Computed values

cubic barium dichloride / HSE06 / calculated lowest direct bandgap: 6.94 eV / calculated band-gap energy (incl. SOC): 6.92 eV
orthorhombic RbGd$_2$CuSeS$_3$ (Cmcm) / r2SCAN / m$_h$* (∥ a): 0.42 m0 / effective hole mass along the crystallographic c axis: 1.6 m0 / b-axis hole effective mass: 12 m0
Heusler Co$_2$TiSn (Fm$\bar{3}$m) / r2SCAN / electronic density of states at the Fermi level N(E$_F$): 0.21 per eV per atom
monoclinic Sr$_3$B$_2$S$_6$ (C2/c) / HSE06 / calculated lowest direct bandgap: 3.34 eV / calculated band-gap energy (incl. SOC): 3.28 eV